Simulation summary

Crystal & Theory & Work of separation [J/m²] & Shortest distance across [Å] & Interface dipole [eV] \\
\hline
P212121 BaSiO3(001) on F-43m InP(110) & r²SCAN+rVV10 & 0.461 & 2.18 & -1.65 \\